First-principles data

According to DFT (r2SCAN), the recoil ejection of NH3 from the surface of AlN(0001) with 3/4 ML NH$_{2}$ and 1/4 ML NH$_{3}$ on the Al top layer (whole NH$_{3}$ group kicked along the outward surface normal, 1 N–Al bond to the surface, group's N atom 0.61 Å below the topmost atom, 1.00 nm² cell, 0 K) has a bond length d_N–Al to the substrate before the impulse of 1.93 Å, a mean nitrogen-hydrogen bond length within the group before the kick of 1.04 Å, a pre-recoil total Bader charge of the fragment of -0.06 e, a q$_{Bader}$ of the kicked N (before the kick) of -1.57 e and a pre-recoil average Bader net charge of the aluminum atoms bonded to it of 2.40 e.